crystal & symmetry & case & functional & remark & result \\
\hline
triclinic (H$_3$O)PbFe$_5$(HSO$_4$)$_6$(SO$_4$)$_6$ & P1 & - & r2SCAN+U & the magnetic order is undecided & net magnetization 0.07 μB/atom \\
cubic ZrGe & Fm-3m & (100) facet & DFT (PBEsol) & - & specific surface energy 1.07 J/m2 \\